Formula  Space group  Case  Method  Total magnetic moment per atom [Bohr magnetons per atom]
V6GaNi  Pm-3  -  v2-sregTM  0.27
PdNi4  -  (100) thin film, about 7 Å thick ({211} on the underlying cubic axes)  PBEsol+SOC  0.60